Within MACE-MPA-0 (machine-learned potential), Au7Si (gold silicide) (space group Fm-3m, no. 225) is found to have a ΔHf of 0.10 eV per atom.